Task: estimate the r²SCAN+rVV10 result for the reaction O-Hf(C5H5)(NMe2)2* + O3 → O-Hf(C5H5)(NMe2)(NMeCH2-OOOH)* (oxidant's insertion; following O-H* + HfCp(NMe2)3 → O-Hf(C5H5)(NMe2)2* + HNMe2; the grafted Hf is bonded to two O of the surface) on hydroxylated monoclinic HfO2(-111), with 2.3 terminal OH and 2.3 bridging OH per nm² (1.31 nm² cell).
Answer: transition-state interatomic distance of the C–O bond made in the reaction 3.36 Å, transition-state interatomic distance of the H–O bond made in the reaction 1.28 Å, transition-state interatomic distance of the C–H bond broken in the reaction 1.30 Å and lower bound on the imaginary frequency of the transition state 973 1/cm

Task: estimate the r²SCAN+rVV10 result for the reaction butanal → butanal* (bound by its C and its O) on amorphous Al2O3 with 7.2 OH per nm² (1.11 nm² cell) (remark: one patch of a glass that a learned potential made; the slab has a lower form).
Answer: d_TS(C–O) of the bond formed in the reaction 1.76 Å, d_TS(O–Al) of the bond formed in the reaction 1.82 Å and lower bound on the imaginary frequency of the transition state 119 1/cm

Q: What does r²SCAN+rVV10 give for the reaction O-Hf(C5H5)(NMe2)2* + O3 → O-Hf(C5H5)(NMe2)(NMeCH2-OOOH)* (oxidant's insertion; following O-H* + HfCp(NMe2)3 → O-Hf(C5H5)(NMe2)2* + HNMe2; the grafted Hf is bonded to one O of the surface) on α-cristobalite SiO2(101) with 4.9 single silanols per nm² (1.63 nm² cell)?
A: The transition-state interatomic distance of the C–O bond made in the reaction is 3.41 Å, the transition-state interatomic distance of the H–O bond made in the reaction is 1.39 Å, the transition-state interatomic distance of the C–H bond broken in the reaction is 1.22 Å and the lower bound on the imaginary frequency of the transition state is 228 1/cm.

Task: estimate the r²SCAN+rVV10 result for the etch step (*C)3CH + H2O(g) → (*C)3C(OH) + H2(g) (H2O replacing H) on diamond(111), with one H on each top C atom (0.88 nm² surface cell).
Answer: r(C-O) at the TS, bond formed 2.65 Å, H-H distance at the transition state (a bond that the reaction forms) 1.34 Å, oxygen-hydrogen distance in the transition-state geometry, for the bond that breaks 1.02 Å, carbon-hydrogen distance in the transition-state geometry, for the bond that breaks 3.55 Å and lower bound on the imaginary frequency of the transition state 119 1/cm

Q: What does r²SCAN+rVV10 give for the reaction Ru(dmbd)(CO)3 → RuC9H10O3* (in which its C bonds to the surface's O; Ru(dmbd)(CO)3 = tricarbonyl(2,3-dimethylbutadiene)ruthenium) on hydroxylated m-ZrO₂(-111) slab carrying 4.5 bridging OH per nm² (1.33 nm² supercell)?
A: The d_TS(C–O) of the bond formed in the reaction is 1.91 Å and the lower bound on the imaginary frequency of the transition state is 270 1/cm.

Q: What does r²SCAN+rVV10 give for the reaction C2H3O2* → C2H3O* + O* at a full inhibitor layer of acetic acid (bound by AcOH → C2H3O2* + ½ H2; 6.8 per nm²) on bare Co(0001) (1.47 nm² cell) (remark: other bonds change too)?
A: The C–O separation at the saddle point for the bond that breaks is 1.82 Å and the lower bound on the imaginary frequency of the transition state is 337 1/cm.